Simulation summary

* Sr2Cu2BiSb (P-4m2): HISS+SOC calculated bandgap 0.00 eV
* CaNiO2 (P4/mmm, tetragonal), at 4 GPa: rigid-ion Morse (force field) (remark: doubtful: it relaxed to a cell whose proportions differ from the given one's by over 8%) volume 11.7 Å^3/atom
* Ti3Co7 (C2/m, monoclinic), at 2.5 GPa: DFT-PBEsol DOS within ~0.2 eV of EF 1.081 states/eV per atom
* monoclinic barium bismuthate (C2/m, monoclinic): DFT-PBEsol DOS within ~0.2 eV of EF 0.061 states/eV per atom
* ScTiRh2 (P4/mmm, tetragonal): DFT-PBEsol mass density 8.062 g/cm3, average nearest-neighbor distance ⟨dNN⟩ 2.680 Å, a-axis length 3.036 Å, lattice parameter c 6.672 Å, mean distance between the rhodium site and the 13 closest atoms 2.845 Å
* ScLuO3 (R-3c, rhombohedral), constrained to the YLuO3 lattice: DFT-PBEsol me* 0.60 m_0
* C14H10B2Cl4O4 (P-1, triclinic): r2SCAN+D3(BJ) (remark: without LO-TO splitting) highest Γ-point phonon frequency 3216 cm⁻¹
* Ti8Co7Ir (I4/mmm, tetragonal), at 8 GPa: DFT-HSE06 calculated bandgap 0.00 eV